Computed values

- amorphous SiO2 on amorphous InGaZnO4, O atom (bonded to 1 H at 0.98 Å, 2 Zn at 2.04 to 2.06 Å and 1 In at 2.22 Å; bonded to the added H; 5.1 Å into the amorphous InGaZnO4 from the other interface) at an O vacancy with added 2 H (charge +4; 6.0 Å into the amorphous InGaZnO4 from the interface) in a stack: r2SCAN ΔSCF on HSE06 geometries (remark: atoms' shifts narrowly missed their lab check; one small model of the interface; includes a wider rearrangement of the stack; an unsure alignment; the passivant doesn't stay bonded at the defect) O 1s chemical shift relative to the same atom in the absence of the defect 2.40 eV